Simulation summary

* Fe2TiSr3O9 (P-3m1), neutral vacant O site (next to 1 Fe and 1 Ti), 45-atom supercell: HSE density of states within about 0.4 eV of the Fermi level 0.021 states/eV per atom, spin polarisation near the Fermi level 99.99 %, net spin moment of the cell 26 μB, largest spin moment on one atom 3.955 μB
* Fe2RbTe3 (C2221), Rh atom occupying a Fe lattice site, 1 of 8 replaced: GGA-PBEsol density of states within about 0.4 eV of the Fermi level 0.714 states/eV per atom, spin polarisation near the Fermi level 3.67 %, net spin moment of the cell 1.917 μB, largest spin moment on one atom 2.304 μB